Computed values

| Formula | Space group | Case | Method | Remark | Result |
|---|---|---|---|---|---|
| Ba2LaIrO6 | R-3 | +2.4% biaxial strain in the (0001) plane | DFT (PBE) | - | lattice strain perpendicular to the (0001) planes -2.512 % |
| ordered Hf0.5Ti0.5TaSi2 | Pmmm, no. 47 | at 10 GPa | PW91 | - | DOS near EF (about ±0.2 eV) 0.460 states/eV per atom |
| HfNbO8Zr2 | P-4m2, no. 115 | at 8 GPa | DFT (PBEsol) | doubtful | DOS near EF (about ±0.4 eV) 0.250 states/eV per atom |
| FeMnNi4Pt2 | C2/m, no. 12 | +1.5% uniaxial strain along [001] | DFT (PBE) | - | first-shell Fe bond distance (max.) 2.658 Å; ⟨ε⊥⟩ -0.417 % |